{"formula": "TiW3S4Se4", "sg": "P3m1", "xc": "GFN1-xTB (tight binding)", "elastic constant C44 [GPa]": 7.17, "Poisson's ratio (Hill average)": 0.287}
{"formula": "SrCaFeGeO6", "sg": "P4/nmm", "xc": "WC", "density of states within about 0.4 eV of the Fermi level [states/eV per atom]": 0.209, "spin polarisation near the Fermi level [%]": -44.49, "largest spin moment on one atom [μB]": 2.748}
{"formula": "Mg4La2AuAg", "sg": "Pm", "xc": "PBEsol", "energy of formation [eV per atom]": -0.37}
{"formula": "Y2Ag", "sg": "P-62m", "xc": "WC", "density of states within about 0.2 eV of the Fermi level [states/eV per atom]": 0.809}
{"formula": "SnAu2SbBi2", "sg": "Cm", "xc": "PBEsol", "shortest distance from Sn to its first shell of neighbours [Å]": 2.803, "longest distance from Sn to its first shell of neighbours [Å]": 3.479}
{"formula": "PbCd3S4", "sg": "Pm", "case": "(001)-plane biaxial strain: +0.75%", "xc": "HSE06", "mean electron mass [electron masses]": 0.29}
{"formula": "Rb2VBr2I4", "sg": "I4/mmm", "xc": "TASK", "net moment [μB per atom]": 0.11}
{"formula": "Mn7Ge", "sg": "Fm-3m", "xc": "PET-OMat-S (machine-learned potential)", "bulk modulus [GPa]": 62}